Simulation summary

reaction Al(CH3)* → Al* + CH3* on Al/Sc-terminated Al3Sc(111) precovered with 13.8 Al per nm², 1.16 nm² surface supercell by r²SCAN+rVV10//rev-vdW-DF2 (remark: this method puts whole depositions too far uphill) -> reaction energy for separately adsorbed reactants and products 0.44 eV
fluorinated β-Ga2O3(010), with 11.6 F per nm², ligand transfer F* + CCl4 → Cl* + CFCl3, which hands Cl to a top Ga atom (originally bonded to 3 F and 2 O), 1.37 nm² cell by HSE06-D3(BJ)//r²SCAN+rVV10 (remark: not checked against measurements; the ligand ends on another atom; the surface is metastable, as it has a lower form) -> overall reaction energy, separated reactants to separated products -0.63 eV
Ru(0001) with 6.0 Cl per nm² on its terrace, etch step *RuO + *Cl → RuOCl(g) (the Ru is an adatom, and takes Cl from the terrace), 1.01 nm² cell by rev-vdW-DF2//r²SCAN+rVV10 (remark: not checked against measurements; a structure isn't fully relaxed; its electronic state is in doubt; other bonds change too; the open-shell product is less sure) -> net reaction energy after product desorption 4.38 eV, product desorption energy, starting from its lowest-energy adsorption mode found 5.17 eV
cyclo[CH(O)CHCHCHCH]* + * → cyclo[CCHCH(O)CHCH]* + H* over Ir(211) by rev-vdW-DF2 (remark: not checked against measurements) -> reaction energy for separately adsorbed reactants and products 0.39 eV
clean germanium (001) surface with a 2×1 reconstruction, reaction SiCl2(g) → SiCl2* (addition to dangling bonds; the Si atom bridges the two sites) at neighbouring atoms of two dimers in one row (bare Ge and bare Ge), surface cell area 2.56 nm² by rev-vdW-DF2//r²SCAN+rVV10 (remark: not checked against measurements) -> energy of reaction, from isolated reactants to product -1.83 eV
elementary step CH* -> C* + H* on the Ni(111) surface by RPBE//rev-vdW-DF2 (remark: not checked against measurements) -> reaction energy for separately adsorbed reactants and products 0.58 eV
(2×1) Si(100) with Cl on every dimer atom, one each, etch step (*Si)2SiCl2 + Cl(g) → (*Si)SiCl3 + *Si• (Cl• breaking the Si-Si back bond; once the site has reacted with 1 Cl2), surface unit cell of 1.18 nm² by r²SCAN+rVV10 (remark: not checked against measurements; includes the strain of a crowded layer; the path was followed in a higher electronic state; without the halogen atom's spin-orbit coupling) -> reaction energy referenced to the separated reactants -2.63 eV
clean CoSi2(111) surface terminated by a Si-Co-Si trilayer, etch step NF3(g) → F (on 1 Si) + NF2 (near the surface, with no covalent bond to it) (NF3 breaking its N-F bond), surface unit cell of 1.10 nm² by RPBE//r²SCAN+rVV10 (remark: not checked against measurements; the path was followed in a higher electronic state) -> reaction energy referenced to the separated reactants -1.76 eV